Simulation summary

Formula & Symmetry & Theory & Remark & Enthalpy of formation [eV atom⁻¹] & measured \\
\hline
CaTlO₃ & Pm3̄m & DFT (r2SCAN) & - & -1.25 & - \\
InLaAu₂Zn₂ & C2/m & DFT (PBEsol) & doubtful: it relaxed to a cell whose proportions differ from the given one's by over 8% & -0.48 & - \\
Ga₃AlO₆ & Cmc2₁ & rSCAN & doubtful: it includes the strain energy of another functional's geometry & -2.34 & - \\
Fe2Rh5Si & Pbam & DFT (PBEsol) & - & -0.29 & - \\
imiterite (Ag₂HgS₂) & - & PET-OMAD-S (machine-learned potential) & - & -0.10 & - \\
LiHfNO & Pmmn & MACE-MPA-0 (machine-learned potential) & - & -2.32 & - \\
SnTiSe4 & P-42c & revTPSS & - & -0.57 & - \\
Hf₂Cr₃Fe & R3̄m & MACE-MPA-0 (machine-learned potential) & - & -0.15 & - \\
Pt₄BSi & C2/m & hybrid DFT (HSE06) & - & -0.59 & - \\
HfVSn2S8 & P3m1 & rev-vdW-DF2 & - & -0.89 & - \\
BaTaO₃ & Pm3̄m & hybrid DFT (HSE06) & - & -2.92 & - \\
ScAlO3 perovskite & Pnma & DFT (PBEsol) & - & -3.40 & - \\
MnAlB & C2/m & hybrid DFT (HSE06) & - & 0.25 & - \\
Pb₃SSe₂ & P3̄m1 & DFT (r2SCAN) & - & -0.68 & - \\
KScRu₂O₆ & P4/mmm & LAK & doubtful: it includes the strain energy of another functional's geometry & -1.74 & - \\
In₃PAs₂ & Imm2 & SCAN & doubtful: it includes the strain energy of another functional's geometry & -0.33 & - \\
MgTiAg4 & Cmmm & DFT (r2SCAN) & - & -0.04 & - \\
In₄N₂AsSb & Pmm2 & DFT-LDA & - & 0.08 & - \\
Ga4Al3NAs6 & R3m & DFT (PBEsol) & - & -0.29 & - \\
GeSe & F4̄3m & r2SCAN+rVV10 & - & 0.17 & GeSe (Pnma): formation enthalpy -50.3 kJ/mol, or -0.26066 eV/atom (298.15 K) \\
TaNbW₂ & Pmmm & DFT (PBEsol) & - & -0.06 & - \\
KCoO2 & P63/mmc & AM05 & - & -1.27 & - \\
FeNi₇B₄ & Cmm2 & OFR2 & doubtful: it includes the strain energy of another functional's geometry & -0.29 & - \\
VB₄ & Immm & DFT (PBEsol) & - & -0.34 & - \\